At the DFT-r2SCAN level, a substitutional zirconium impurity at the hafnium site (site 2 of 2) in hexagonal Hf4SnAsN2 (P-6m2) (1 in 16) (remark: doubtful) shows a density of states within about 0.4 eV of the Fermi level of 0.361 states/eV per atom.
According to DFT-PBEsol, a substitutional iron impurity at the nickel site (site 2 of 3) in orthorhombic Sr2Ni4Ga3Sn (C222) (1 in 12) (remark: doubtful) has a net spin moment of the cell of 1.527 μB.
According to DFT-PBEsol, a (010)-oriented surface of monoclinic Ga2SSeTe (Cc) (13.7 Å film) has a surface energy of 0.56 J/m².
According to DFT-r2SCAN, neutral antisite palladium on the silver sublattice in monoclinic Pt5PdAg2 (C2/m) (32-atom cell) has a density of states within about 0.4 eV of the Fermi level of 1.172 states/eV per atom.